First-principles data

According to r²SCAN, W_Al substitutional defect at the Σ3 (112)/[1-10] symmetric tilt GB in L1₂ Al3Sc (0.61 solute atoms per nm²) (remark: not checked against measurements) has a lowest segregation energy relative to the same kind of site in bulk Al3Sc (negative if bound) of -0.69 eV.